DFT results

With rev-vdW-DF2//r²SCAN+rVV10, we obtain for the reaction [C4H10O3Si]H* + HfCp(NMe2)3 → [C4H10O3Si]Hf(C5H5)(NMe2)2* + HNMe2 (HfCp(NMe2)3 = (cyclopentadienyl)tris(dimethylamido)hafnium) at a full inhibitor layer of butyltrihydroxysilane (bound by Si(nBu)(OH)3 → SiC4H11O3* + ½ H2; 5.4 per nm²), less one molecule per cell, on bare W(110) (1.48 nm² cell) (remark: not checked against measurements; an unconfirmed saddle; the reference layer relaxed to a lower form) an apparent activation energy relative to the separated reactants of 0.98 eV and a barrier height measured from the adsorbed state of 1.65 eV.

Calculations on the reaction [C4H9S]* + Ru(PhEt)(Et-chd) → [C4H9S]Ru(PhEt)* + Et-chd (Ru(PhEt)(Et-chd) = (1-ethyl-1,4-cyclohexadiene)(ethylbenzene)ruthenium) at a full inhibitor layer of butanethiol (bound by BuSH → C4H9S* + ½ H2; 6.1 per nm²) on clean Cu(111) surface (1.48 nm² surface unit cell) with optB88-vdW//r²SCAN+rVV10 (remark: not checked against measurements; from a constrained structure, not a true saddle; its electronic state is in doubt) yield an apparent activation energy relative to the separated reactants of 7.01 eV and a barrier height measured from the adsorbed state of 7.86 eV.

Calculations on the reaction Hf(NO3)4 → Hf(NO3)3* + NO3* at a full inhibitor layer of (dimethylamino)trimethylsilane (bound by SiMe3(NMe2) + H* → SiC3H9* + C2H7N; 2.5 per nm²), less one molecule per cell, on amorphous HfO2 with 6.7 OH/nm² (1.19 nm² surface unit cell) with optB88-vdW//r²SCAN+rVV10 (remark: not checked against measurements; one patch of a glass that a learned potential made) yield an apparent activation energy relative to the separated reactants of -1.86 eV, a barrier height measured from the adsorbed state of 0.28 eV, a transition-state destabilization by the inhibitor (positive if raised), inhibited minus uninhibited surface at their respective best sites of 0.24 eV and a final-state energy with products adsorbed, relative to reactants at infinite separation of -2.14 eV.

With HSE06-D3(BJ)//r²SCAN+rVV10, we obtain for the reaction O-H* + SiH2I2 → O-SiHI2* + H2 at a full inhibitor layer of (dimethylamino)trimethylsilane (bound by SiMe3(NMe2) + H* → SiC3H9* + C2H7N; 2.8 per nm²) on amorphous SiO2 with 4.1 OH/nm² (1.45 nm² surface unit cell) (remark: not checked against measurements; one patch of a glass that a learned potential made; the slab has a lower form) an apparent activation energy relative to the separated reactants of 1.71 eV, a barrier height measured from the adsorbed state of 2.32 eV, a transition-state destabilization by the inhibitor (positive if raised), inhibited minus uninhibited surface at their respective best sites of 1.20 eV, a final-state energy with products adsorbed, relative to reactants at infinite separation of -0.51 eV and an overall reaction energy, separated reactants to separated products of -0.51 eV.

Calculations on the reaction Hf(NMe2)4 → Hf(NMe2)3* + NMe2* (Hf(NMe2)4 = tetrakis(dimethylamido)hafnium) at a full inhibitor layer of pentanenitrile (bound by BuCN → C5H8N* + ½ H2; 2.5 per nm²) on clean Ru(0001) surface (1.57 nm² surface unit cell) with rev-vdW-DF2//r²SCAN+rVV10 (remark: not checked against measurements; an unconfirmed saddle; the inhibitors move aside, over an unknown barrier) yield an apparent activation energy relative to the separated reactants of 0.88 eV, a barrier height measured from the adsorbed state of 1.57 eV and a transition-state destabilization by the inhibitor (positive if raised), inhibited minus uninhibited surface at their respective best sites of 3.44 eV.

With optB88-vdW//r²SCAN+rVV10, we obtain for the reaction [C4H7O2]* + Ru(tmm)(CO)3 → [C4H7O2]Ru(tmm)(CO)2* + CO (Ru(tmm)(CO)3 = tricarbonyl(trimethylenemethane)ruthenium) at a full inhibitor layer of butanoic acid (bound by nPrCOOH → C4H7O2* + ½ H2; 5.6 per nm²) on bare (100) face of TiN (1.78 nm² surface unit cell) (remark: not checked against measurements; from a constrained structure, not a true saddle) an apparent activation energy relative to the separated reactants of 6.92 eV.